First-principles data

At the PBEsol level, IrPTe(010) surface (space group #29) (12.1 Å slab) shows an ionisation energy of 5.1 eV.